Calculated properties

According to r²SCAN+rVV10, the reaction O-H* + SiH4 → O-SiH3* + H2 (first ligand exchange) on α-cristobalite SiO<sub>2</sub>(101) with 4.9 single Si-OH groups per nm² (1.63 nm² cell) has a TS distance between the two H atoms that become bonded of 1.21 Å, a d(Si–O) at the TS (bond formed) of 1.84 Å, a transition-state interatomic distance of the O–H bond broken in the reaction of 1.10 Å, a transition-state interatomic distance of the Si–H bond broken in the reaction of 1.77 Å and a lower-bound estimate of the transition structure's imaginary frequency of 1073 1/cm.
According to r²SCAN+rVV10, the reaction N-SiH2Cl* + H → N-SiHCl* + H2 (hydrogen abstraction by a radical; following N-H* + SiH2Cl2 → N-SiH2Cl* + HCl; the grafted Si is bonded to one NH of the surface) on β-Si3N4(0001) with 6.0 NH2 and 6.0 NH per nm² (1.50 nm² cell) has a TS distance between the two H atoms that become bonded of 1.41 Å, a transition-state interatomic distance of the Si–H bond broken in the reaction of 1.53 Å and a lower-bound estimate of the transition structure's imaginary frequency of 279 1/cm.
According to r²SCAN+rVV10, the reaction CH3* + H* → CH2* + H2(g) (elimination from an adsorbed fragment; the group's H leaves with the other site's H, and its C atom bonds to that site) at an atom of a step's edge and the lower terrace's nearest (Si-CH3 and C-H) on otherwise H-terminated 4H-SiC(000-1) with bilayer steps (2.62 nm² cell) has a TS distance between the two H atoms that become bonded of 0.78 Å, a TS distance between the two C atoms that become bonded of 3.72 Å, a transition-state interatomic distance of the C–H bond broken in the reaction, smaller of two values of 1.89 Å, a transition-state interatomic distance of the C–H bond broken in the reaction, larger of two values of 2.12 Å and a lower-bound estimate of the transition structure's imaginary frequency of 635 1/cm.
At the r²SCAN+rVV10 level, the reaction Ge-H* + SiH3Cl → Ge-SiH2Cl* + H2 on Ge(100)-(2×1), with one H on each dimer atom (1.28 nm² cell) shows a H-H separation at the saddle point (bond formed in the reaction) of 1.06 Å, a d<sub>TS</sub>(Si–Ge) of the bond formed in the reaction of 2.58 Å, a Ge–H separation at the saddle point for the bond that breaks of 1.91 Å, a Si–H separation at the saddle point for the bond that breaks of 1.63 Å and a minimum possible magnitude of the transition state's imaginary frequency of 963 1/cm.